First-principles data

formula; space group; theory; result
Ni₇Si; P6̄m2; PBEsol+DMFT; "largest persistent d-electron local moment in the paramagnet 0.284 Bohr magnetons; max. instantaneous d moment 1.033 Bohr magnetons; quasiparticle mass enhancement 1.880"
pyrochlore V₂Lu₂O₇; -; PBEsol+DMFT; "largest persistent d-electron local moment in the paramagnet 0.985 Bohr magnetons; max. instantaneous d moment 1.523 Bohr magnetons"